Calculated properties

tetragonal CaMg₂In₂ (I4/mmm, #139) by DFT (r2SCAN) -> PDOS(EF) of calcium 3d orbitals per eV per atom of Ca 0.38, PDOS(EF) of indium 5s orbitals per eV per atom of In 0.025, PDOS(EF) of indium 5p orbitals per eV per atom of In 0.72
EuAl2Si2O8 (P-3c1) by DFT (r2SCAN) -> magnetic polarization J 0.46 T
orthorhombic Sr₄AgAuN (Cmcm, #63) by DFT (r2SCAN) -> lightness in the CIE L*a*b* color space 65, a* (CIELAB colour) -1, yellowness (b*) 5, chroma C* 5
trigonal TaNb₂Te₄S₂ (P3m1, #156) by r²SCAN+rVV10 -> average QTAIM charge of Ta 1.90 e, average QTAIM charge of Nb 1.15 e, average QTAIM charge of Te -0.55 e, average QTAIM charge of S -0.99 e
Sr6Au2NS (P21/c) by r²SCAN+rVV10 -> PDOS(EF) of strontium 4d orbitals per eV per atom of Sr 0.64, PDOS(EF) of gold 5d orbitals per eV per atom of Au 0.032, PDOS(EF) of nitrogen 2p orbitals per eV per atom of N 0.31, PDOS(EF) of sulfur 3p orbitals per eV per atom of S 0.14
tetragonal Sr₂MgRh₃Zn₄ (P4̄m2, #115) by DFT (r2SCAN) -> spectral position of the reflectivity minimum 440 nm, reflectivity at the dip wavelength 52 %
tetragonal Ba₂In₄Ga₃Ge (P4̄m2, #115) by DFT (r2SCAN) -> PDOS(EF) of germanium 4p orbitals per eV per atom of Ge 0.27
Cs2KHfOF5 (I4mm) by DFT (r2SCAN) -> electron density-of-states effective mass 0.49 m_0, effective density of states for electrons at T = 300 K 8.5e+18 cm⁻³, energy separation to the next conduction band 0.53 eV, effective mass (holes) 4.6 m_0, hole DOS mass mdh 20 m_0, effective density of states in the valence band at 300 K 2.2e+21 cm⁻³
tetragonal Rb₄InI₅ (I4, #79) by r²SCAN+rVV10 -> electron effective mass along [001] 0.17 m_0
orthorhombic Gd₂Al₃Ge₄ (Cmce, #64) by DFT (r2SCAN) -> Al–Ge nearest-neighbor distance 2.51 angstrom, Gd–Ge nearest-neighbor distance 3.06 angstrom
rock-salt indium nitride (Fm3̄m, #225) by GW (G0W0@r²SCAN) -> calculated minimum vertical gap between the valence and conduction bands 1.63 eV, Z(VBM) 0.76, quasiparticle weight at the conduction band minimum 0.81, calculated band gap in the presence of spin-orbit coupling 0.86 eV, calculated spin-orbit-corrected direct band-gap energy 1.61 eV [experiment: InN (P63mc): band gap = 0.7 eV (300 K, direct); InN (wurtzite, P63mc): band gap = 0.7 eV (298 K, approximate)]
monoclinic SrCaCuO₃ (C2/m, #12) by r²SCAN+U -> ΔHf -2.4 eV/atom
La2Rh4AlSi3 (P-4m2) by DFT (r2SCAN) -> mean La Bader volume 20.1 Å³, mean Rh Bader volume 21.6 Å³, mean Al Bader volume 7.7 Å³, mean Si Bader volume 14.5 Å³
tetragonal CaNi₄Ga₂ (P4₂/mnm, #136) by DFT (r2SCAN) -> Ni–Ga nearest-neighbor distance 2.39 angstrom, Ca–Ga nearest-neighbor distance 2.82 angstrom
orthorhombic SrZn₂AsN (Cmcm, #63) by DFT (r2SCAN) -> linear pressure coefficient of Eg -12.6 meV/GPa, calculated band gap volume deformation potential 0.97 eV, calculated hydrostatic deformation potential of the lowest direct gap (dE/d ln V) -3.73 eV, bulk modulus B 77.2 GPa
rhombohedral Ba₄Ru₃OsO₁₂ (R3̄m, #166) by DFT (r2SCAN) -> DOS at the Fermi level (SOC included) 0.31 per eV per atom
monoclinic Gd(CN₂)Cl (P2₁/m, #11) by DFT (r2SCAN) -> average on-site plus induced spin moment μs per Gd 7 Bohr magnetons
monoclinic CaScAlSiO₆ (P2₁/c, #14) by DFT (r2SCAN) -> ΔHf -3.4 eV/atom
orthorhombic Zr₃PdPt₂ZnIn₂ (Amm2, #38) by DFT (r2SCAN) -> Pd–Zn nearest-neighbor distance 2.57 angstrom, Pd–In nearest-neighbor distance 2.69 angstrom, Pt–Zn nearest-neighbor distance 2.70 angstrom, Zr–Pt nearest-neighbor distance 2.78 angstrom
rhombohedral LaRh(BO₃)₂ (R3̄, #148) by DFT (r2SCAN) -> average QTAIM charge of La 2.29 e, average QTAIM charge of Rh 1.48 e, average QTAIM charge of B 2.41 e, average QTAIM charge of O -1.43 e
tetragonal Y₃ScRu₄ (P4/mmm, #123) by DFT (r2SCAN) -> mean Y Bader volume 14.2 Å³, mean Sc Bader volume 10.4 Å³, mean Ru Bader volume 24.1 Å³
monoclinic V₄Ru₃Pt₂ (C2/m, #12) by DFT (r2SCAN) -> average QTAIM charge of V 1.11 e, average QTAIM charge of Ru -0.64 e, average QTAIM charge of Pt -1.26 e
Sr2Al2Si (C2/m) by DFT (r2SCAN) -> PDOS(EF) of strontium 4d orbitals per eV per atom of Sr 0.30, PDOS(EF) of aluminum 3p orbitals per eV per atom of Al 0.25, PDOS(EF) of silicon 3p orbitals per eV per atom of Si 0.12
NiPd2Zn5 (I4/mmm) by DFT (r2SCAN) -> Ni 3d electron count per atom (filled states) 9.1, normalized first moment of the occupied Ni 3d projected density of states about EF -1.64 eV, Pd 4d electron count per atom (filled states) 9.6, normalized first moment of the occupied Pd 4d projected density of states about EF -3.36 eV, Zn 3d electron count per atom (filled states) 10, normalized first moment of the occupied Zn 3d projected density of states about EF -7.67 eV
tetragonal Sc₂MgAg (P4/mmm, #123) by DFT (r2SCAN) -> Sc 3d electron count per atom (filled states) 2.0, normalized first moment of the occupied Sc 3d projected density of states about EF -1.28 eV, Ag 4d electron count per atom (filled states) 9.7, normalized first moment of the occupied Ag 4d projected density of states about EF -5.34 eV
BaSn2Sb2 (R-3m), 119Sn Mössbauer spectrum by r²SCAN+rVV10 -> chemical isomer shift of tin relative to SnO₂ or CaSnO₃ 2.82 mm/s, quadrupole splitting (QS) at the Sn site 0.31 mm/s, Vzz at the Sn nucleus -3.74 ×10²¹ V/m², Sn quadrupolar asymmetry parameter ηQ 0.00
orthorhombic Ca₂Pt₂Ge₃ (Cmcm, #63) by DFT (r2SCAN) -> ρλ figure of merit along the worst transport axis 42.1 ×10⁻¹⁶ Ω m²
tetragonal V₅MoRu₄ (P4/mmm, #123) by DFT (r2SCAN) -> PDOS(EF) of vanadium 3d orbitals per eV per atom of V 1.20, PDOS(EF) of molybdenum 4d orbitals per eV per atom of Mo 0.24, PDOS(EF) of ruthenium 4d orbitals per eV per atom of Ru 0.53
rhombohedral KTlCu₂Cl₆ (R3̄, #148) by r²SCAN+rVV10 -> cell volume per atom 27 Å^3/atom
rhombohedral K₂NaPu₃O₁₂ (R3̄m, #166) by r²SCAN+U -> average QTAIM charge of K 0.91 e, average QTAIM charge of Na 0.92 e, average QTAIM charge of Pu 2.80 e, average QTAIM charge of O -0.93 e
hexagonal NiCu₃ (P6₃/mmc, #194) by DFT (r2SCAN) -> modulus of rigidity 56.4 GPa, Young's modulus E 153 GPa, Poisson's ratio (μ) 0.36, density 9.28 g/cc, bulk modulus B 179 GPa, AU 0.47
wurtzite boron phosphide by DFT (r2SCAN) -> electron effective mass in the ab plane 0.43 m_0, electron effective mass along [001] 0.25 m_0 [experiment: BP (zincblende, F-43m): electron mass = 0.67 m_e (300 K)]